First-principles data

- CoS2 (#205), neutral Co vacancy (V_Co), supercell of 24 atoms: DFT (PBEsol) density of states within about 0.4 eV of the Fermi energy 0.542 states/eV per atom, spin polarisation near the Fermi level 19.39 %, largest local magnetic moment (spin contribution) 0.503 μB
- BaPtP (#198): DFT (r2SCAN) density of states within about 0.4 eV of the Fermi energy 0.378 states/eV per atom
- ordered TiSi0.5Ge0.5 (#187): DFT (PBE) (remark: doubtful: the average over energy may be far from the value at the Fermi level itself, and can even change the other way) density of states within about 0.4 eV of the Fermi energy 0.570 states/eV per atom
- MnCoFe4O8 (#216): DFT (r2SCAN) density of states within about 0.4 eV of the Fermi energy 0.503 states/eV per atom, spin polarisation near the Fermi level -97.34 %, largest local magnetic moment (spin contribution) 4.234 μB